* InS [P63/mmc], sheet, 3 layers: r2SCAN+D4 electron affinity 4.66 eV
* ordered Sb₂Se₀.₅Te₂.₅(010) [C2/m, #12], 8.5 Å film: DFT-PBE electron affinity 4.06 eV
* ZnCl₂ [R-3m, #166], 2D sheet, 4 layers: r2SCAN+rVV10 electron affinity 3.21 eV
* P-AuBr, 2D sheet, 1 layer: revTPSS electron affinity 3.19 eV
* Li3PS4 [I-42m], (100) surface, 13.9 Å film: PW91 electron affinity 3.63 eV
* ordered GeS₀.₅Se₀.₅ [P2₁/m, #11], 2D sheet, 4 layers: revPBE electron affinity 3.41 eV
* SnGeSb4Te8, sheet: DFT-PBEsol electron affinity 4.22 eV
* delafossite GaCuO₂(11-20) [R-3m, #166], 8.9 Å film: DFT (r2SCAN) electron affinity 3.75 eV
* WS₂, neutral vacancy on the sulfur sublattice (VS) in a sheet, 36-atom cell: hybrid DFT (HSE06) electron affinity 4.21 eV
* zinc-blende InSb [F-43m], (110) surface, 9.2 Å film: r2SCAN+rVV10 electron affinity 3.81 eV; vs experimental value: electron affinity = 4.59 eV (single crystal, (110) face, photoelectric threshold minus gap)
* ordered Ga₀.₂Al₀.₈As(010) [Cm, #8], 8.0 Å film: DFT-PBEsol electron affinity 4.29 eV
* GaAlPSb [R3m], (11-20) surface, 4.1 Å film: DFT-PBE electron affinity 3.53 eV
* HfSiC2 [P3m1], (11-20) surface, 5.0 Å film: WC electron affinity 3.27 eV
* ordered SnS₀.₅Te₀.₅(010) [Cm, #8], 4.3 Å film: HSE06@PBE electron affinity 3.50 eV
* InAlO₃(10-10) [P6₃/mmc, #194], 5.6 Å film: DFT (r2SCAN) electron affinity 4.09 eV
* PbSn₃O₄, neutral vacancy on the lead sublattice (VPb) in a sheet, 32-atom cell: r2SCAN+rVV10 (remark: doubtful) electron affinity 4.47 eV